Computed values

transition-state theory on HSE06-D3(BJ)//r2SCAN+rVV10 with a ωB97M-V cluster correction gives the reaction SiHCl3(g) → SiHCl2* + Cl* (dissociative adsorption; SiHCl2 goes to the Ge atom and Cl to the Si atom) at the two atoms of one dimer (bare Si and bare Ge) on Si0.5Ge0.5(001)-(2×1) with H background coverage around the reaction site, fully strained to Si (−2.0%) (2.36 nm² surface cell) (remark: r2SCAN+rVV10 missed its lab check on barriers; a barrierless path may exist; one random arrangement of the alloy) a log rate (base 10, s⁻¹ per free site) with the gas at 1 Torr as the initial state, at 400 °C of 1.8, a log rate (base 10, s⁻¹ per free site) with the gas at 1 Torr as the initial state, at 600 °C of 1.7, a log rate (base 10, s⁻¹ per free site) with the gas at 1 Torr as the initial state, at 800 °C of 1.7, a log rate (base 10, s⁻¹ per free site) with the gas at 1 Torr as the initial state, at 1000 °C of 1.7, a log k (base 10, s⁻¹) referenced to the adsorbed state, T = 400 °C of 8.8 and a log k (base 10, s⁻¹) referenced to the adsorbed state, T = 600 °C of 9.4. transition-state theory on ωB97M-V//r2SCAN+rVV10 with a CCSD(T) cluster correction predicts that the etch step (*O)SiF3 + HF(g) → *OH + SiF4(g) (HF breaking the last Si-O back bond; once the site has reacted with 2 HF) on hydroxylated α-cristobalite SiO2(101) with 4.9 single silanols per nm² (1.63 nm² surface cell) (remark: r2SCAN+rVV10 missed its lab check on barriers) has a lg(r/s⁻¹) per free surface site at 25 °C, starting from the gas at a pressure of 1 Torr of -11.6, a lg(r/s⁻¹) per free surface site at 250 °C, starting from the gas at a pressure of 1 Torr of -5.8, a lg(r/s⁻¹) per free surface site at 600 °C, starting from the gas at a pressure of 1 Torr of -2.6, a common logarithm of the elementary-step rate constant in s⁻¹ at 25 °C, referenced to the adsorbed state of -10.6, a common logarithm of the elementary-step rate constant in s⁻¹ at 250 °C, referenced to the adsorbed state of -0.8 and a common logarithm of the elementary-step rate constant in s⁻¹ at 600 °C, referenced to the adsorbed state of 4.5. transition-state theory on r2SCAN+rVV10 gives the reaction Si3H8(g) → Si2H5* + SiH3* (dissociative adsorption; the two halves go to facing atoms of two dimer rows) at whichever two nearby dimer atoms give the lowest path (bare Si and bare Si) on bare Si(001)-2×1 surface (2.36 nm² surface cell) (remark: this method missed its lab check on barriers; a lower path may exist; a state with two lone dangling bonds may have a lower, spin-polarized form; its electronic state is in doubt) a log rate (base 10, s⁻¹ per free site) with the gas at 1 Torr as the initial state, at 400 °C of -1.5, a log rate (base 10, s⁻¹ per free site) with the gas at 1 Torr as the initial state, at 600 °C of -0.8, a log rate (base 10, s⁻¹ per free site) with the gas at 1 Torr as the initial state, at 800 °C of -0.3, a log rate (base 10, s⁻¹ per free site) with the gas at 1 Torr as the initial state, at 1000 °C of 0.1, a log k (base 10, s⁻¹) referenced to the adsorbed state, T = 400 °C of 5.0 and a log k (base 10, s⁻¹) referenced to the adsorbed state, T = 600 °C of 6.9. transition-state theory on ωB97M-V//r2SCAN+rVV10 with a CCSD(T) cluster correction predicts that the reaction SiH4(g) + H* → SiH3* + H2(g) (exchange with a surface group; the molecule's Si atom gives one of its own H atoms to the leaving group, and takes the surface's) at a surface Ge atom on Ge(001)-(2×1)-H surface (2.56 nm² surface cell) (remark: not checked against measurements) has a log rate (base 10, s⁻¹ per free site) with the gas at 1 Torr as the initial state, at 300 °C of -15.3, a log rate (base 10, s⁻¹ per free site) with the gas at 1 Torr as the initial state, at 400 °C of -12.1, a log rate (base 10, s⁻¹ per free site) with the gas at 1 Torr as the initial state, at 500 °C of -9.8, a log k (base 10, s⁻¹) referenced to the adsorbed state, T = 300 °C of -8.4, a log k (base 10, s⁻¹) referenced to the adsorbed state, T = 400 °C of -5.0 and a log k (base 10, s⁻¹) referenced to the adsorbed state, T = 500 °C of -2.6. transition-state theory on r2SCAN+rVV10 gives the etch step (*N)2(*NH)Si(OH) + HCl(g) → (*N)(*NH)SiCl(OH) + *NH (HCl breaking the Si-N back bond (to *N)) on β-Si3N4(0001) surface with 6.0 OH groups and 6.0 NH groups per nm² (1.50 nm² surface cell) (remark: this method missed its lab check on barriers; the surface is metastable, as it has a lower form) a log10 of the rate of passage through the TS in s⁻¹ per free site from the gas-phase reactant at 1 Torr and 25 °C of -42.2, a log10 of the rate of passage through the TS in s⁻¹ per free site from the gas-phase reactant at 1 Torr and 250 °C of -23.1, a log10 of the rate of passage through the TS in s⁻¹ per free site from the gas-phase reactant at 1 Torr and 600 °C of -12.8, a decadic logarithm of the barrier-crossing rate constant in s⁻¹ from the adsorbed state at 25 °C of -37.9, a decadic logarithm of the barrier-crossing rate constant in s⁻¹ from the adsorbed state at 250 °C of -16.4 and a decadic logarithm of the barrier-crossing rate constant in s⁻¹ from the adsorbed state at 600 °C of -5.0.